## Au3 Mg1 Pd3 in P63/m
r2SCAN results
lattice constant a: 7.468 Å
unit-cell parameter c: 4.715 Å
ρ_calc: 13.63 g/cc
mean nearest-neighbour distance: 2.771 Å
minimum nearest-neighbour distance: 2.770 Å

## SrMg6Ge2 in P4/mmm, Ga substituting for Ge, 1 in 8
r2SCAN results
lattice constant a: 4.479 Å
unit-cell parameter c: 10.37 Å
avg. dopant–NN distance (5 neighbors): 2.718 Å
change in cell volume per atom: 0.123 %

## L12 CrPt3, Ir-for-Pt substitution (Ir_{Pt}), 1 in 24
r2SCAN results
remark: doubtful
lattice constant a: 3.890 Å
avg. dopant–NN distance (12 neighbors): 2.728 Å
change in cell volume per atom: -0.286 %

## CuRhF6 in P-31c, O substituting for F, 2.78% O
r2SCAN results
lattice constant a: 4.796 Å
unit-cell parameter c: 9.012 Å
avg. dopant–NN distance (2 neighbors): 1.879 Å
change in cell volume per atom: 0.154 %

## Nb2Ti3C5 in R-3m, N substituting for C (site 2 of 3), 1 in 20
r2SCAN results
lattice constant a: 3.106 Å
unit-cell parameter c: 37.94 Å
avg. dopant–NN distance (6 neighbors): 2.207 Å
change in cell volume per atom: -0.277 %

## O5 Si1 V2 in I41/amd
r2SCAN results
lattice constant a: 5.363 Å
unit-cell parameter c: 12.42 Å

## L12 TiCo3 in Pm-3m, Ge substituting for Co, 1 in 24
PBEsol results
lattice constant a: 3.541 Å

## F3 Rh1 in Fd-3m
r2SCAN results
lattice constant a: 10.27 Å

## As3 Ga2 In3 P2 in Cm, C-for-P substitution (C_{P}) (next to 2 Ga and 2 In), 1 in 6
r2SCAN results
lattice constant a: 13.64 Å
unit cell dimension b: 4.042 Å
unit-cell parameter c: 10.05 Å
avg. dopant–NN distance (4 neighbors): 2.134 Å
change in cell volume per atom: -3.186 %

## Mg5 O6 Zn1 in P-3m1, Hg-for-Zn substitution (Hg_{Zn}), 1 in 4
r2SCAN results
lattice constant a: 3.001 Å
unit-cell parameter c: 14.74 Å
avg. dopant–NN distance (6 neighbors): 2.292 Å
change in cell volume per atom: 2.349 %

## w-BN, Se-for-B substitution (Se_{B}), 1 in 24
r2SCAN results
lattice constant a: 2.591 Å
unit-cell parameter c: 4.279 Å
avg. dopant–NN distance (4 neighbors): 1.978 Å
change in cell volume per atom: 5.462 %

## Cd1 Hg7 Te8 in Cm, Sb-for-Te substitution (Sb_{Te}) (site 3 of 8), 1 in 24
r2SCAN results
lattice constant a: 8.048 Å
unit cell dimension b: 4.647 Å
unit-cell parameter c: 30.42 Å
avg. dopant–NN distance (4 neighbors): 2.731 Å
change in cell volume per atom: -0.264 %

## Mo1 Nb2 S8 Ta1 in Pmm2
r²SCAN+D3(BJ) results
lattice constant a: 3.293 Å
unit cell dimension b: 12.22 Å
unit-cell parameter c: 5.712 Å

## Sc1 Zr8 in P6/mmm
r2SCAN results
lattice constant a: 8.708 Å
unit-cell parameter c: 3.164 Å
ρ_calc: 6.192 g/cc
mean nearest-neighbour distance: 2.964 Å
minimum nearest-neighbour distance: 2.864 Å

## Pd4CuIn3 in P4/mmm, Cd substituting for Pd (8-fold site), 1 in 16
r2SCAN results
lattice constant a: 3.253 Å
unit-cell parameter c: 12.61 Å
avg. dopant–NN distance (8 neighbors): 2.949 Å
change in cell volume per atom: 1.684 %

## Cd3 Mg2 S1 Se4 in Cm
r2SCAN results
lattice constant a: 7.346 Å
unit cell dimension b: 4.246 Å
unit-cell parameter c: 17.52 Å
ρ_calc: 4.503 g/cc
mean nearest-neighbour distance: 2.580 Å
average distance from Cd to its 4 nearest neighbors: 2.632 Å

## Ga2 S1 Se1 in Pmn21
HSE06+D3 results
lattice constant a: 3.669 Å
unit cell dimension b: 16.11 Å
unit-cell parameter c: 6.351 Å
ρ_calc: 4.432 g/cc
mean nearest-neighbour distance: 2.362 Å
mean spacing of neighbouring layers: 8.056 Å

## Cd2GeSiP4 in I-4, S substituting for P, 1 in 20
r2SCAN results
lattice constant a: 5.729 Å
unit-cell parameter c: 10.73 Å
avg. dopant–NN distance (4 neighbors): 2.530 Å
change in cell volume per atom: 0.799 %

## güggenite (MgCu2O3), F-for-O substitution (F_{O}) (5-fold site), 16.7% F
r2SCAN results
lattice constant a: 4.024 Å
unit cell dimension b: 9.746 Å
unit-cell parameter c: 3.193 Å
avg. dopant–NN distance (5 neighbors): 2.252 Å
change in cell volume per atom: 3.991 %

## AlB2-type VB2 in P6/mmm, Co-for-vanadium substitution (Co_{V}), 25% Co
r2SCAN results
lattice constant a: 2.984 Å
unit-cell parameter c: 3.019 Å
avg. dopant–NN distance (12 neighbors): 2.312 Å
change in cell volume per atom: 0.036 %

## CaCrF6 in R-3, Bi substituting for Ca, 1 in 4
r2SCAN results
lattice constant a: 5.287 Å
unit-cell parameter c: 14.28 Å
avg. dopant–NN distance (6 neighbors): 2.271 Å
change in cell volume per atom: 0.642 %

## N1 Ni2 W3 in P4132, P-for-N substitution (P_{N}), 1 in 4
r2SCAN results
lattice constant a: 6.726 Å
avg. dopant–NN distance (6 neighbors): 2.259 Å
change in cell volume per atom: 4.617 %

## Ba2 Cu3 Mg1 Sb4 in C222, Pt-for-Cu substitution (Pt_{Cu}) (4-fold site), 1 in 9
r2SCAN results
lattice constant a: 6.682 Å
unit cell dimension b: 6.693 Å
unit-cell parameter c: 11.19 Å
avg. dopant–NN distance (4 neighbors): 2.772 Å
change in cell volume per atom: 0.212 %

## Ge2 Hf3 Pd4 Si2 in C2/m
r2SCAN results
lattice constant a: 7.879 Å
unit cell dimension b: 13.22 Å
unit-cell parameter c: 3.981 Å